At the ωB97X-D3(BJ) level, the post-reactive complex for TiHBr3 + AlH3 → TiH2Br2 + AlH2Br (ligand exchange, gas phase) (singlet state) shows a Ti–Br distance (bond broken in the reaction) of 4.05 Å, a Mayer bond order of the Ti–Br bond broken in the reaction of 0.03, an Al–H distance (bond broken in the reaction) of 1.74 Å, a Mayer bond order of the Al–H bond broken in the reaction of 0.44, a d(Ti–H) for the bond formed by the reaction of 1.79 Å and a Mayer bond index of the Ti-H bond that the reaction creates of 0.50. At the ωB97X-D3(BJ) level, the post-reactive complex for Ti(CH3)2Br2 + Al(CH3)3 → Ti(CH3)3Br + Al(CH3)2Br (ligand exchange, gas phase) (singlet state) shows a Ti–Br distance (bond broken in the reaction) of 2.68 Å, a Mayer bond order of the Ti–Br bond broken in the reaction of 0.50, an Al–C distance (bond broken in the reaction) of 4.36 Å, a Mayer bond order of the Al–C bond broken in the reaction of 0.00, a d(Ti–C) for the bond formed by the reaction of 2.04 Å and a Mayer bond index of the Ti-C bond that the reaction creates of 1.19.